We ran rev-vdW-DF2 on HCOO on Rh(211) and found that its minimum bond length from adsorbed-species oxygen to surface rhodium is 2.07 Å, its length of the O–C bond in the adsorbed state is 1.27 Å and its length of the C–H bond in the adsorbed state is 1.11 Å.